Simulation summary

Task: estimate the r2SCAN meta-GGA result for Co1 Ni3 Si4 [R3, rhombohedral] (+2% biaxial strain in the (0001) plane, other dimensions held).
Answer: density of states within about 0.2 eV of the Fermi level 0.291 states/eV per atom

Task: estimate the r2SCAN+rVV10 result for Bi3 Cu3 Sn2 [P4mm, tetragonal] (on the lattice of Cu3In3Sn2) (remark: doubtful).
Answer: density of states within about 0.2 eV of the Fermi level 0.447 states/eV per atom

Task: estimate the DFT (PBE) result for Co1 Mo2 Pd1 Si2 [R-3m, rhombohedral].
Answer: density of states within about 0.2 eV of the Fermi level 0.662 states/eV per atom

Q: What does DFT (PBE) give for Ge1 Ni2 Si1 [Pmc2_1, orthorhombic] (+2.25% shear strain between [010] and [001])?
A: The density of states within about 0.2 eV of the Fermi level is 0.306 states/eV per atom, the energy relative to the unstrained cell is 2.357 meV/atom and the shear stress is 2.583 GPa.

Task: estimate the DFT (PBE) result for Nb3Mo3PtAl [R3] (+1% uniaxial strain along [0001]).
Answer: density of states within about 0.2 eV of the Fermi level 1.256 states/eV per atom, energy relative to the unstrained cell 0.984 meV/atom and uniaxial stress, positive in tension 1.858 GPa

Q: What does DFT-LDA give for Au1 In1 Sn2 [P-3m1, trigonal]?
A: The density of states within about 0.2 eV of the Fermi level is 0.380 states/eV per atom and the mean Fermi velocity is 8.963 10⁵ m/s.

Q: What does DFT (PBEsol) give for Au2 Ga1 Li4 Pb1 [R3m, rhombohedral] (-3% biaxial strain in the (10-10) plane, other dimensions held)?
A: The density of states within about 0.2 eV of the Fermi level is 0.268 states/eV per atom.

Task: estimate the MS2 result for Ge1 Ni1 Ru1 Si1 [Pm, monoclinic] (on the lattice of CoNiGeSi) (remark: doubtful).
Answer: density of states within about 0.2 eV of the Fermi level 0.145 states/eV per atom

Task: estimate the DFT-LDA result for Hf3 N5 Zr2 [R-3m, rhombohedral] (+2% uniaxial strain along [1-100]).
Answer: density of states within about 0.2 eV of the Fermi level 0.322 states/eV per atom

Q: What does DFT (PBEsol) give for TaTiN2 [P4/mmm] (+2.4% biaxial strain in the (001) plane, other dimensions held)?
A: The density of states within about 0.2 eV of the Fermi level is 0.436 states/eV per atom and the mean Fermi velocity is 8.465 10⁵ m/s.

Task: estimate the DFT (PBEsol) result for C5 Hf2 Ta3 [R-3m, rhombohedral].
Answer: density of states within about 0.2 eV of the Fermi level 0.255 states/eV per atom

Task: estimate the r2SCAN meta-GGA result for Cr1 Ge1 Mn1 P1 [P3m1, trigonal] (remark: not the ground state).
Answer: density of states within about 0.2 eV of the Fermi level 0.536 states/eV per atom, mean Fermi velocity 2.523 10⁵ m/s, spin polarisation near the Fermi level -42.75 % and largest spin moment on one atom 2.272 μB

Q: What does DFT (PBEsol) give for Co2 Rh1 Ru1 [Cmmm, orthorhombic] (+1.6% biaxial strain in the (001) plane)?
A: The density of states within about 0.2 eV of the Fermi level is 1.390 states/eV per atom, the mean Fermi velocity is 3.501 10⁵ m/s, the spin polarisation near the Fermi level is -2.62 %, the largest spin moment on one atom is 0.937 μB, the energy relative to the unstrained cell is 9.846 meV/atom and the mean in-plane stress, positive in tension is 8.304 GPa.

Task: estimate the r2SCAN meta-GGA result for Ag1 Al2 Cu4 Ni1 [R3m, rhombohedral] (+1.6% uniaxial strain along [11-20]).
Answer: density of states within about 0.2 eV of the Fermi level 0.296 states/eV per atom, energy relative to the unstrained cell 0.767 meV/atom and uniaxial stress, positive in tension 1.581 GPa

Q: What does DFT (PBE) give for Cu1 Pd1 Sn8 [C222, orthorhombic]?
A: The density of states within about 0.2 eV of the Fermi level is 0.426 states/eV per atom.

Q: What does optB88-vdW give for Fe3 Mn1 [P4/mmm, tetragonal] (+1% biaxial strain in the (100) plane)?
A: The density of states within about 0.2 eV of the Fermi level is 1.030 states/eV per atom, the mean Fermi velocity is 2.497 10⁵ m/s, the spin polarisation near the Fermi level is 40.64 % and the largest spin moment on one atom is 2.245 μB.

Q: What does DFT-LDA give for rock-salt InN [Fm-3m] (+0.75% uniaxial strain along [001]) (remark: doubtful: the result may owe much to the strain of another method's geometry)?
A: The density of states within about 0.2 eV of the Fermi level is 0.040 states/eV per atom.

Task: estimate the SCAN result for Mo1 Ti1 [Cmmm, orthorhombic] (+0.5% uniaxial strain along [010]).
Answer: density of states within about 0.2 eV of the Fermi level 1.136 states/eV per atom and mean Fermi velocity 4.509 10⁵ m/s

Task: estimate the rVV10 result for Al1 Rh4 Sb1 Zr2 [R-3m, rhombohedral].
Answer: density of states within about 0.2 eV of the Fermi level 0.457 states/eV per atom

Task: estimate the DFT-LDA result for Cd1 Ge1 P2 [R3m, rhombohedral] (at 12 GPa).
Answer: density of states within about 0.2 eV of the Fermi level 0.260 states/eV per atom and mean Fermi velocity 4.260 10⁵ m/s

Q: What does DFT (PBE) give for Cl1 Ga1 In1 Sb1 [P3m1, trigonal]?
A: The density of states within about 0.2 eV of the Fermi level is 0.277 states/eV per atom.

Task: estimate the r2SCAN+rVV10 result for Mo1 S4 Sn1 [P2/m, monoclinic].
Answer: density of states within about 0.2 eV of the Fermi level 0.361 states/eV per atom

Q: What does DFT (PBEsol) give for Fe1 Te1 [P6_3/mmc, hexagonal] (on the lattice of MnTe)?
A: The density of states within about 0.2 eV of the Fermi level is 1.829 states/eV per atom and the largest spin moment on one atom is 3.062 μB.
Measurements on unstrained Fe1 Te1 (P4/nmm) find an ordered moment of 2 μB (for Fe).

Task: estimate the PW91 result for Heusler Co2FeGe [Fm-3m, cubic] (remark: doubtful).
Answer: density of states within about 0.2 eV of the Fermi level 0.776 states/eV per atom and spin polarisation near the Fermi level -49.77 %

Q: What does DFT (PBE) give for HfZr2Se6 [P-3m1] (at 2 GPa) (remark: doubtful)?
A: The density of states within about 0.2 eV of the Fermi level is 0.392 states/eV per atom.

Q: What does MS2 give for Ir2 Mo2 Ni1 Si4 [P3m1, trigonal]?
A: The density of states within about 0.2 eV of the Fermi level is 0.440 states/eV per atom.

Task: estimate the DFT (PBEsol) result for RhCo2 [P-3m1] (+2% biaxial strain in the (0001) plane).
Answer: density of states within about 0.2 eV of the Fermi level 1.148 states/eV per atom, spin polarisation near the Fermi level -6.35 %, largest spin moment on one atom 1.715 μB, energy relative to the unstrained cell 14.68 meV/atom and mean in-plane stress, positive in tension 9.261 GPa

Task: estimate the DFT (PBEsol) result for Ga1 Ni3 Sb1 Zn3 [Amm2, orthorhombic] (at 4 GPa).
Answer: density of states within about 0.2 eV of the Fermi level 0.394 states/eV per atom

Task: estimate the DFT-LDA result for Fe2CoNi [Cmcm].
Answer: density of states within about 0.2 eV of the Fermi level 0.932 states/eV per atom, spin polarisation near the Fermi level -63.07 % and largest spin moment on one atom 2.565 μB

Q: What does DFT (PBEsol) give for Au2 Ga1 Sb1 [Pmn2_1, orthorhombic] (on the lattice of Pt2GaSb)?
A: The density of states within about 0.2 eV of the Fermi level is 0.376 states/eV per atom.

Q: What does DFT (PBE) give for Ga2 Mn3 N2 V3 [P-4m2, tetragonal] (-0.5% biaxial strain in the (110) plane)?
A: The density of states within about 0.2 eV of the Fermi level is 0.860 states/eV per atom, the spin polarisation near the Fermi level is -2.98 %, the largest spin moment on one atom is 1.840 μB, the energy relative to the unstrained cell is 0.625 meV/atom and the mean in-plane stress, positive in tension is -1.661 GPa.

Task: estimate the revTPSS result for TiTaSiGe [Pmmm].
Answer: density of states within about 0.2 eV of the Fermi level 0.509 states/eV per atom